Calculated properties

monoclinic CoNi4Cu5(100) surface (C2/m, monoclinic), slab thickness = 6.2 Å by PBEsol -> calculated E_gap 0.00 eV